First-principles data

## SnGeHf2O6, sheet
GGA-PBEsol results
remark: doubtful
electron affinity χ: 2.76 eV

## NiCoFe2 [Pmmm, orthorhombic]
LDA results
magnetic moment: 1.14 μ_B/atom

## Sb4SeTe5 [C2/m], sheet, 1 layer
HSE06@PBE results
theoretical band gap: 0.95 eV

## V2Mo8Ge3Si3 [C2]
r2SCAN+rVV10 results
theoretical band gap: 0.00 eV

## NiPd [Pmmn, orthorhombic]
GGA-PBE results
cell volume per atom: 13.3 Å³ per atom

## RuAlBi2O6 [R-3, rhombohedral]
GGA-PBE results
remark: doubtful: it includes the strain energy of another functional's geometry
enthalpy of mixing ΔH_mix from the R3c end members BiRuO3 and BiAlO3: 31.79 meV atom⁻¹

## (010) ordered Si0.5Ge0.5O2 surface [Cmmm, orthorhombic], 15.5 Å film
GGA-PBE results
surface energy: 0.94 J/m²

## Hf5CP4 [I4/m]
GGA-PBE results
cell volume per atom: 17.0 Å³ per atom

## CdGeBr6, free-standing 2D crystal
GGA-PBEsol results
remark: doubtful
hole effective mass (harmonic mean over directions): 1.523 m_0

## (110) ordered Hf0.25Ti0.75 surface [P4/mmm, tetragonal], 6.4 Å film
r2SCAN+SOC results
workfunction: 3.99 eV

## TiZrN [Cmmm, orthorhombic], O(N) center (next to 2 Ti and 4 Zr), 12.5% O
optB88-vdW results
DOS within ~0.4 eV of EF: 0.576 states/eV per atom

## Al2MoTi3N2 [P3m1, trigonal], V(N)^{×} center (next to 3 Mo and 3 Ti), 32-atom cell
GGA-PBE results
mean radial shift ⟨Δr⟩ of the defect's first neighbours (negative if inward): -0.033 Å
largest atomic shift in the host crystal: 0.065 Å

## (11-20) ordered Sn0.25Si0.75 surface [P3m1, trigonal], 6.1 Å film, hydrogen-capped
HSE06 results
theoretical lowest direct bandgap: 3.095 eV

## pretulite (scandium orthophosphate), (110) surface, 4.7 Å film
RPBE results
remark: doubtful: it includes the strain energy of another functional's geometry
surface energy: 0.59 J/m²

## Sn4Ge3 [C2/m, monoclinic]
GGA-PBEsol results
DOS within ~0.2 eV of EF: 0.462 states/eV per atom

## NbTiN2 [P4/mmm, tetragonal]
revPBE results
DOS within ~0.4 eV of EF: 0.462 states/eV per atom

## PrCd3 [Fm-3m, cubic]
GGA-PBEsol results
remark: not the ground state
magnetic moment: 0.60 μ_B/atom

## MoW3Se7Te [P3m1, trigonal], Te(i)^{×} center, 36-atom cell, from the pure elements
revTPSS results
remark: doubtful: it includes the strain energy of another functional's geometry
E_f: 2.31 eV

## ThRu2 [I41/amd], neutral Ru vacancy, under +1% of biaxial strain in the (001) plane, 24-atom cell
GGA-PBEsol results
DOS within ~0.4 eV of EF: 1.120 states/eV per atom

## cristobalite-like boron orthophosphate, Si(B) center, 1 in 5
GGA-PBE results
net spin magnetization integrated over the cell: 0.991 μ_B
maximum spin magnetic moment on a single atom: 0.264 μ_B

## CrBr2 [C2/m], sheet, 1 layer
PBE+D3(BJ) results
remark: not the ground state
average distance from each atom to its closest neighbor: 2.529 Å
thickness between the outermost atoms: 3.047 Å
unit-cell edge length a: 3.618 Å
lattice constant b: 7.055 Å

## GaAlSb2 [Pmc21], (010) surface, 15.0 Å film
GGA-PBE results
remark: doubtful: it includes the strain energy of another functional's geometry
surface energy: 0.49 J/m²

## PbCoTh [P-62m, hexagonal]
r²SCAN results
DOS within ~0.4 eV of EF: 0.455 states/eV per atom

## HfZr3O8 [I-42m], neutral O vacancy (next to 1 Hf and 1 Zr), 24-atom cell, from the pure elements
WC results
remark: doubtful: it includes the strain energy of another functional's geometry
E_f: 6.28 eV